* Cu$_{5}$SbAs$_{2}$Se$_{8}$ (P1), far pair: LDA (remark: doubtful: it includes the strain energy of another functional's geometry) binding energy E$_{b}$ of the defect pair (negative for attraction) -0.781 eV
* K$_{4}$Y$_{2}$Sb$_{2}$Se$_{7}$I (Cm), close pair: HSE06 (remark: doubtful: it includes the strain energy of another functional's geometry) binding energy E$_{b}$ of the defect pair (negative for attraction) -0.507 eV
* monoclinic Sr₃Ca₅LuAs₆ (C2/m), far configuration: PBEsol binding energy E$_{b}$ of the defect pair (negative for attraction) -0.038 eV
* Pb4Sn4Se2SbTe5 (Cm), far pair: r²SCAN+rVV10 binding energy E$_{b}$ of the defect pair (negative for attraction) 0.273 eV
* ZrW$_{6}$B$_{7}$ (C2/c), far pair: PET-OMAD-S (machine-learned potential) binding energy E$_{b}$ of the defect pair (negative for attraction) 0.007 eV
* Si$_{6}$Ge$_{5}$S (P3m1), far pair: GFN1-xTB (tight binding) (remark: doubtful: this method may have relaxed the cell to another structure than the given one) binding energy E$_{b}$ of the defect pair (negative for attraction) 0.686 eV
* Ca$_{9}$Mg$_{9}$Pd$_{16}$Au$_{2}$Si$_{18}$ (Cm), close pair: r2SCAN (remark: doubtful) binding energy E$_{b}$ of the defect pair (negative for attraction) 0.017 eV
* Pt$_{8}$GaCu$_{7}$ (C2/m), close pair: r2SCAN (remark: doubtful) binding energy E$_{b}$ of the defect pair (negative for attraction) 0.069 eV
* Zn$_{4}$NiP$_{7}$ (P1), far pair: r²SCAN+rVV10 (remark: doubtful: the reference from which the result counts may be unsound) binding energy E$_{b}$ of the defect pair (negative for attraction) -1.251 eV
* CaLa$_{13}$Zr$_{2}$ (Amm2), close pair: PBEsol (remark: doubtful) binding energy E$_{b}$ of the defect pair (negative for attraction) 0.024 eV
* In$_{3}$Ga$_{9}$Al$_{12}$Ge$_{2}$As$_{22}$ (Cm), far pair: LDA (remark: doubtful: it includes the strain energy of another functional's geometry) binding energy E$_{b}$ of the defect pair (negative for attraction) -0.561 eV
* triclinic Pb₆SbSnS₈ (P1), near configuration: HSE06 (remark: doubtful: it includes the strain energy of another functional's geometry) binding energy E$_{b}$ of the defect pair (negative for attraction) -0.019 eV